- ScYAl2N4 (P2/m, #10): LDA V/N 10 Å³ per atom